Computed values

Calculations on CsRbHfCl6 (F-43m) with DFT-r2SCAN yield a cell volume per atom of 31 Å3/atom.

Calculations on Ag4SiGeS6 (Cm) with DFT-r2SCAN (remark: without LO-TO splitting) yield an ω_max(Γ) of 568 cm-1.

With LAK, we obtain for tetragonal TaW₃ (P4/mmm, no. 123) a formation enthalpy of -0.1 eV/atom.

Calculations on ScRuCo2C (P4/mmm) (-2% biaxial strain in the (001) plane) with PBEsol+SOC yield a magnetization M of 0.2 μB per atom.